Calculated properties

crystal; symmetry; theory; result
tetragonal ZnPtTe2; P4_2/mmc; r²SCAN+rVV10; "mass density 7.91 g/cc; formation energy ΔEcp relative to the most competing phases 186 meV atom⁻¹; E_coh 3.51 eV per atom"
tetragonal Cs5InS4; I-4; r²SCAN+rVV10; "mass density 3.80 g/cc; formation energy ΔEcp relative to the most competing phases 42 meV atom⁻¹; E_coh 3.15 eV per atom"
hexagonal FeVN2; P6_3/mmc; DFT (r2SCAN); "mass density 6.56 g/cc; formation energy ΔEcp relative to the most competing phases 93 meV atom⁻¹; E_coh 5.39 eV per atom; Fermi-level density of states 0.36 per eV per atom"
monoclinic AgCuO2; P2_1/c; DFT (r2SCAN); "mass density 7.30 g/cc; formation energy ΔEcp relative to the most competing phases 25 meV atom⁻¹; E_coh 3.60 eV per atom"
tetragonal MgZnGe; P4/nmm; DFT (PBE); "mass density 4.83 g/cc; formation energy ΔEcp relative to the most competing phases 38 meV atom⁻¹; E_coh 2.21 eV per atom; Fermi-level density of states 0.28 per eV per atom"
tetragonal CsMn4AlAs4; I-4m2; r²SCAN+rVV10; "mass density 4.91 g/cc; formation energy ΔEcp relative to the most competing phases 73 meV atom⁻¹; E_coh 3.57 eV per atom"
tetragonal BaHg2Tl2; P4_2/mnm; DFT (r2SCAN); "mass density 10.32 g/cc; formation energy ΔEcp relative to the most competing phases -11 meV atom⁻¹; E_coh 1.82 eV per atom; Fermi-level density of states 0.42 per eV per atom"
hexagonal Fe3As; P6_3/mmc; DFT (r2SCAN); "mass density 7.97 g/cc; formation energy ΔEcp relative to the most competing phases 40 meV atom⁻¹; E_coh 4.24 eV per atom; Fermi-level density of states 0.53 per eV per atom"